compound & space group & functional & remark & bulk over shear modulus & longitudinal sound speed [km/s] & transverse sound speed [km/s] & mean sound speed [km/s] & Debye temperature [K] & minimum lattice thermal conductivity [W/(m K)] \\
\hline
Ba2TaMoN5 & Cmc2_1, no. 36 & r²SCAN & - & 2.51 & 4.50 & 2.30 & 2.57 & 300 & 0.77 \\
SrLa4Zn5 & P4/mmm, no. 123 & r²SCAN & metallic, and in good metals electrons carry most of the heat & 1.71 & 3.62 & 2.08 & 2.31 & 229 & 0.48 \\
Zr2Fe2Al & Cmmm, no. 65 & r²SCAN & metallic, and in good metals electrons carry most of the heat & 2.14 & 5.55 & 2.98 & 3.32 & 384 & 0.96 \\
Ti6Ge2Sb & P-62m, no. 189 & r²SCAN & metallic, and in good metals electrons carry most of the heat & 2.08 & 6.04 & 3.27 & 3.65 & 421 & 1.1 \\
Th3Ni3Sn4 & I-43d, no. 220 & r²SCAN & metallic, and in good metals electrons carry most of the heat & 2.92 & 3.85 & 1.87 & 2.10 & 221 & 0.53 \\
C23H29O4P & P1, no. 1 & r2SCAN+rVV10 & - & 2.53 & 3.55 & 1.81 & 2.03 & 287 & 0.90 \\
BaSrFe4O8 & Cmc2_1, no. 36 & r2SCAN+U & - & 2.19 & 5.13 & 2.73 & 3.05 & 370 & 0.98 \\
RuBi4Br2 & C2/m, no. 12 & r2SCAN+rVV10 & - & 2.71 & 1.87 & 0.93 & 1.04 & 98 & 0.21 \\
SrPt2GaGe & P4/nmm & r²SCAN & metallic, and in good metals electrons carry most of the heat & 5.21 & 3.59 & 1.40 & 1.59 & 175 & 0.49 \\
SrPdIrO6 & P-31c & r²SCAN & - & 2.46 & 4.98 & 2.56 & 2.86 & 354 & 0.97 \\
SrZr5N7 & Cmcm & r²SCAN & metallic, and in good metals electrons carry most of the heat & 1.71 & 7.49 & 4.29 & 4.77 & 600 & 1.6 \\
SrZrV2O8 & P-3m1, no. 164 & r²SCAN & - & 2.71 & 5.61 & 2.79 & 3.13 & 372 & 0.99 \\
CrMnRhZn & F-43m, no. 216 & r²SCAN & metallic, and in good metals electrons carry most of the heat & 2.26 & 5.17 & 2.73 & 3.05 & 378 & 1.0 \\
BaCu2Te2Se6 & P-1 & r2SCAN+rVV10 & - & 1.95 & 2.66 & 1.47 & 1.64 & 162 & 0.34 \\
LaYRh2B2N2 & P4mm & r²SCAN & metallic, and in good metals electrons carry most of the heat & 2.38 & 6.24 & 3.24 & 3.62 & 454 & 1.3 \\
PdPtIn2 & Fm-3m & r²SCAN & metallic, and in good metals electrons carry most of the heat & 4.68 & 3.89 & 1.59 & 1.80 & 206 & 0.58 \\